bare NiSi(010), in the setting Pnma, whose b is the shortest axis, N atom (bonded to 2 H and N) of intact adsorbed N2H4, coverage 0.89 per nm² by PBEsol ΔSCF on r2SCAN+rVV10 geometries (remark: its lab check passed, but had no case like this; the thin slab distorts; the surface is metastable, as it has a lower form; at best metastable, as a reacted form is lower) => core-level N 1s binding energy (from the Fermi level, calibrated to one measured line) 399.98 eV
TiN(100) (clean surface), surface N atom (bonded to 5 Ti, and to Si of the adsorbate; level with the adsorbate-free surface's top heavy atom) beside intact adsorbed SiH4, adsorbed at a surface density of 0.86 × 10¹⁴ per cm² by r2SCAN ΔSCF on r2SCAN+rVV10 geometries (remark: its lab check passed, but had no case like this) => core-level N 1s binding energy (from the Fermi level, calibrated to one measured line) 397.52 eV, core-level N 1s binding-energy shift (relative to the substrate's own line) 0.30 eV, initial-state part of the N 1s shift (relative to the substrate's own line) 0.02 eV, final-state (screening) part of the N 1s shift (relative to the substrate's own line) 0.28 eV
surface-hydroxylated m-HfO2(001) (7.6 OH_br/nm²), N atom (in C6H16HfN2; bonded to 2 C and Hf, and to Hf of the surface) of the adsorbed product of the step O-H* + O-Hf(NEtMe)3* → (O)2Hf(NEtMe)2* + HNEtMe (earlier: Hf(NEtMe)4 binds at O-H and loses NEtMe as HNEtMe), adsorbed at a surface density of 0.95 × 10¹⁴ per cm² by HSE06 ΔSCF on r2SCAN+rVV10 geometries (remark: its lab check passed, but had no case like this; the product may have lower forms) => core-level N 1s binding energy (from the vacuum level of the adsorbate-free surface, calibrated to one measured line) 402.97 eV
Si(100)(2×1) with 0.5 ML NH2 and 0.5 ML H paired on each dimer, with NH2 confined to one side of the row, surface N atom (bonded to 2 H and Si, and to Mo of the adsorbate; 0.1 Å below the adsorbate-free surface's top heavy atom; N-Si 1.77 Å, N-adsorbate Mo 2.59 Å) beside intact adsorbed MoO2Cl2, adsorbed at a surface density of 0.85 × 10¹⁴ per cm² by r2SCAN ΔSCF on r2SCAN+rVV10 geometries (remark: its lab check passed, but had no case like this; at best metastable, as a reacted form is lower) => core-level N 1s binding energy (from the vacuum level of the adsorbate-free surface, calibrated to one measured line) 402.54 eV